First-principles data

With r²SCAN ΔSCF on r²SCAN+rVV10 geometries, we obtain for an F atom (bonded to C; one of 4 alike) of intact adsorbed hexafluorobutadiene on bare TiN (100) substrate (coverage 0.86 per nm²) (remark: not checked against measurements; partly dissociated, with a bond stretched by over 18%; at best metastable, as a reacted form is lower) a chemical shift ΔE<sub>b</sub> of the F 1s photoelectron line against C<sub>4</sub>F<sub>6</sub> vapour (F on C, 1.31 Å from its non-hydrogen neighbour) once the substrate's work function before adsorption is added of -5.16 eV, an initial-state part of the F 1s shift (relative to F bonded to C in gaseous C4F6, 1.31 Å from its heavy neighbour, after adding the adsorbate-free surface's work function) of -2.70 eV and a final-state (screening) part of the F 1s shift (relative to F bonded to C in gaseous C4F6, 1.31 Å from its heavy neighbour, after adding the adsorbate-free surface's work function) of -2.46 eV.